Computed values

Formula  System  Method  Remark  Result
the reaction TiCp2* → Ti(cyclo[CCHCHCHCH])(Cp)* + H* on Si/Ti-terminated Ti5Si3(0001)  -  harmonic transition-state theory on RPBE//rev-vdW-DF2  the program warned about an electronic state; an adsorbate's ring lies on the surface, and has nearly left its metal  log10(k_rev/s⁻¹) at 300 °C, per site at unit coverages -4.5
amorphous Si3N4 slab bearing 4.3 NH2 and 4.3 NH per square nanometer of surface  band of the symmetric N-C stretch of CH3 bonded to N (mixed with the rock of CH3 bonded to N; the higher in wavenumber of 2 such; 2 modes per cell) at the reacting site after the step N-H* + Hf(NMe2)4 → N-Hf(NMe2)3* + HNMe2, 1.2 nm² cell  rev-vdW-DF2  one small patch, and a learned potential made the glass; the product may have lower forms  average bond length for the stretching mode 1.453 Å